Calculated properties

Crystal, Symmetry, Method, Remark, Result
La3YPt8, R3m, DFT (r2SCAN), "metallic, and in good metals electrons carry most of the heat", ratio of bulk modulus to shear modulus 2.35; speed of sound (longitudinal) 4.17 km s⁻¹; sound velocity v_T (shear mode) 2.17 km s⁻¹; Debye velocity 2.43 km s⁻¹; Debye temp. 268 K; minimum lattice thermal conductivity κ_min 0.65 W/m-K
tetragonal Fe1 Hf2 Nb1, P4/mmm, DFT (r2SCAN), -, unscreened intraband plasma energy 4.94 eV; smallest principal Drude plasma energy ħω_p 3.75 eV; lowest volume plasmon energy E_p 18.75 eV; plasmonic quality factor −ε_1/ε_2 at 633 nm 0.27; solar absorptivity of the opaque material 38 %; light transmittance τ_v of a 10 nm layer 25 %
monoclinic Ba3 Ga4 Rh2, C2/m, DFT (r2SCAN), -, average net Bader charge per Ba atom 1.15 e; average net Bader charge per Rh atom -1.00 e; average net Bader charge per Ga atom -0.36 e
ZrSiO4, I41/amd, DFT (r2SCAN), -, electric field gradient V_zz at Zr 4.95 ×10²¹ V/m²; η_Q(Zr) 0.00; magnitude of C_Q(Zr) 21.1 MHz; highest pure quadrupole resonance frequency of zirconium 6.32 MHz; electric field gradient V_zz at Si -2.17 ×10²¹ V/m²; η_Q(Si) 0.00
monoclinic In3 Ru1 Sc6, P21/m, DFT (r2SCAN), -, n(Sc 3d) per atom summed over filled states 1.8; mean energy of the filled scandium 3d states measured from the Fermi level -1.54 eV; n(Ru 4d) per atom summed over filled states 7.5; mean energy of the filled ruthenium 4d states measured from the Fermi level -2.27 eV; n(In 5s) per atom summed over filled states 1.2; mean energy of the filled indium 5s states measured from the Fermi level -5.95 eV
monoclinic As1 Bi2 Te1 Y4, P2/m, r²SCAN+rVV10, -, product of resistivity and electron mean free path along the least favourable axis 30.9 ×10⁻¹⁶ Ω m²
β-Mg3As2, P-3m1, r²SCAN with spin–orbit coupling, -, spin splitting of the valence band 0.00 meV; spin-splitting parameter α of the valence band 0.00 eV Å; conduction-band spin splitting 0.00 meV; CB spin-splitting coefficient α 0.00 eV Å
tetragonal In1 Pd6 W1, P4/mmm, DFT (r2SCAN), -, absolute value of the spin moment μ_S at the W site (SOC included) 0.00 Bohr magnetons; total spin moment M_spin with spin–orbit coupling (SOC) 0.00 μB per formula unit